{"formula": "ordered Ta0.5Nb0.5Mo", "sg": "Pmmm", "case": "-2% biaxial strain in the (010) plane", "xc": "DFT (r2SCAN)", "electronic DOS in a window of about ±0.2 eV centered on the Fermi energy [states/eV per atom]": 0.657, "average electron speed at the Fermi level [10⁵ m/s]": 6.976, "strain energy [meV per atom]": 12.73, "mean in-plane normal stress in the tension-positive convention [GPa]": -6.323}
{"formula": "MgSnCl6", "sg": "P312", "xc": "DFT-PBEsol", "average volume per atom [Å³/atom]": 22.8}
{"formula": "orthorhombic-I ZrO2", "case": "+1.6% biaxial strain in the (001) plane, other dimensions held", "xc": "DFT-PBEsol", "electron effective mass m* [m_0]": 1.34}
{"formula": "Ti2Te3", "sg": "R-3", "xc": "PET-OMat-S (machine-learned potential)", "average volume per atom [Å³/atom]": 25.6}
{"formula": "SnMnCrO6", "sg": "P312", "xc": "DFT (r2SCAN)", "average volume per atom [Å³/atom]": 10.2}
{"formula": "Ni7Ge2Si2", "sg": "P3m1", "xc": "DFT (r2SCAN)", "average volume per atom [Å³/atom]": 11.7}
{"formula": "ErHf2Ga4", "sg": "I4/mmm", "xc": "MACE-MPA-0 (machine-learned potential)", "heat of formation [eV atom⁻¹]": -0.53}
{"formula": "Pb2CdBeS4", "sg": "P3m1", "xc": "DFT (r2SCAN)", "heat of formation [eV atom⁻¹]": -0.60}
{"formula": "Ta4CoW5", "sg": "P4/mmm", "xc": "hybrid DFT (HSE06)", "calculated band gap E_g [eV]": 0.00}
{"formula": "ordered Cd0.75Mg0.25S0.5Se0.5", "sg": "Cmmm", "case": "-0.5% uniaxial strain along [010]", "xc": "MACE-MPA-0 (machine-learned potential)", "average volume per atom [Å³/atom]": 21.7}
{"formula": "Ga2S3", "sg": "Cm", "case": "+0.8% uniaxial strain along [001]", "xc": "GLLB-SC", "remark": "doubtful", "hole effective mass m_h* harmonically averaged over directions [m_0]": 1.189}
{"formula": "Ir2Co3Rh", "sg": "Pmm2", "xc": "WC", "magnetic moment [μ_B/atom]": 0.82}